formula; symmetry; system; theory; result
Mg6PtAg; I4/mmm, No. 139; -; PET-OMat-S (machine-learned potential); "single-crystal elastic constant C44 51.47 GPa; Voigt-Reuss-Hill Poisson ratio ν_VRH 0.292; longitudinal acoustic velocity (polycrystalline average) 4.190 km s⁻¹; isotropic aggregate VS 2.270 km s⁻¹; θD from the mean sound velocity 280.1 K"
MgGa4As4Se; R3m; -; PET-OMAD-S+D3(BJ) (machine-learned potential); "single-crystal elastic constant C44 20.41 GPa; Voigt-Reuss-Hill Poisson ratio ν_VRH 0.306; longitudinal acoustic velocity (polycrystalline average) 4.547 km s⁻¹; isotropic aggregate VS 2.404 km s⁻¹; θD from the mean sound velocity 282.8 K"
Zr3TiBi2P2; P3m1; -; SevenNet-l3i5 (machine-learned potential); "single-crystal elastic constant C44 57.96 GPa; Voigt-Reuss-Hill Poisson ratio ν_VRH 0.322; longitudinal acoustic velocity (polycrystalline average) 4.524 km s⁻¹; isotropic aggregate VS 2.320 km s⁻¹; θD from the mean sound velocity 277.8 K"
GaAl2B2Sb5; R3m, No. 160; -; PET-OMat-S (machine-learned potential); "single-crystal elastic constant C44 30.12 GPa; Voigt-Reuss-Hill Poisson ratio ν_VRH 0.259; Vickers hardness (empirical model) 5.044 GPa; longitudinal acoustic velocity (polycrystalline average) 4.552 km s⁻¹; isotropic aggregate VS 2.596 km s⁻¹; θD from the mean sound velocity 292.7 K"
Mg2AuNi; P4/mmm, No. 123; -; PET-OMat-S (machine-learned potential); "single-crystal elastic constant C44 65.16 GPa; Voigt-Reuss-Hill Poisson ratio ν_VRH 0.359; longitudinal acoustic velocity (polycrystalline average) 3.894 km s⁻¹; isotropic aggregate VS 1.825 km s⁻¹; θD from the mean sound velocity 242.5 K"
AgCd2InO4; I-42m, No. 121; -; PBEsol; "single-crystal elastic constant C44 14.38 GPa; Voigt-Reuss-Hill Poisson ratio ν_VRH 0.462"
AlNbO4; I-4m2; started as I-4m2; MACE-MPA-0 (machine-learned potential); "single-crystal elastic constant C44 54.08 GPa; Voigt-Reuss-Hill Poisson ratio ν_VRH 0.341; longitudinal acoustic velocity (polycrystalline average) 7.462 km s⁻¹; isotropic aggregate VS 3.662 km s⁻¹; θD from the mean sound velocity 535.2 K"
Hf2Zr3NbN6; P-62m, No. 189; -; SevenNet-l3i5 (machine-learned potential); "single-crystal elastic constant C44 126.5 GPa; Voigt-Reuss-Hill Poisson ratio ν_VRH 0.290; longitudinal acoustic velocity (polycrystalline average) 6.900 km s⁻¹; isotropic aggregate VS 3.755 km s⁻¹; θD from the mean sound velocity 547.5 K"
Cd3HgZn3S7; R3m; -; Stillinger-Weber (force field); "single-crystal elastic constant C44 30.32 GPa; Voigt-Reuss-Hill Poisson ratio ν_VRH 0.300; longitudinal acoustic velocity (polycrystalline average) 5.011 km s⁻¹; isotropic aggregate VS 2.676 km s⁻¹; θD from the mean sound velocity 315.0 K"
ZnSiN2; R-3m; -; PET-MAD-S 1.6 (machine-learned potential); "single-crystal elastic constant C44 50.32 GPa; Voigt-Reuss-Hill Poisson ratio ν_VRH 0.298; longitudinal acoustic velocity (polycrystalline average) 8.254 km s⁻¹; isotropic aggregate VS 4.426 km s⁻¹; θD from the mean sound velocity 721.1 K"
CuSiBiS; R3m, No. 160; -; PET-OMAD-S (machine-learned potential); "single-crystal elastic constant C44 12.91 GPa; Voigt-Reuss-Hill Poisson ratio ν_VRH 0.323; longitudinal acoustic velocity (polycrystalline average) 3.728 km s⁻¹; isotropic aggregate VS 1.907 km s⁻¹; θD from the mean sound velocity 225.5 K"
Li2MgGa; Fm-3m; -; HSE06; "single-crystal elastic constant C44 47.59 GPa; Voigt-Reuss-Hill Poisson ratio ν_VRH 0.212"
LiZrRhSn; F-43m; -; PBEsol; "single-crystal elastic constant C44 95.39 GPa; Voigt-Reuss-Hill Poisson ratio ν_VRH 0.275; longitudinal acoustic velocity (polycrystalline average) 5.379 km s⁻¹; isotropic aggregate VS 2.995 km s⁻¹; θD from the mean sound velocity 391.1 K"
CaAgPO4; I-4; -; MACE-MPA-0 (machine-learned potential); "single-crystal elastic constant C44 10.41 GPa; Voigt-Reuss-Hill Poisson ratio ν_VRH 0.403; longitudinal acoustic velocity (polycrystalline average) 4.567 km s⁻¹; isotropic aggregate VS 1.842 km s⁻¹; θD from the mean sound velocity 240.0 K"
FrK2F3; P-3m1; -; PET-MAD-S 1.6 (machine-learned potential); "single-crystal elastic constant C44 16.36 GPa; Voigt-Reuss-Hill Poisson ratio ν_VRH 0.309; longitudinal acoustic velocity (polycrystalline average) 3.291 km s⁻¹; isotropic aggregate VS 1.731 km s⁻¹; θD from the mean sound velocity 204.3 K"
Mg2GeSiP4; I-4, No. 82; -; PET-OMat-S (machine-learned potential); "single-crystal elastic constant C44 47.34 GPa; Voigt-Reuss-Hill Poisson ratio ν_VRH 0.289; longitudinal acoustic velocity (polycrystalline average) 6.528 km s⁻¹; isotropic aggregate VS 3.555 km s⁻¹; θD from the mean sound velocity 422.1 K"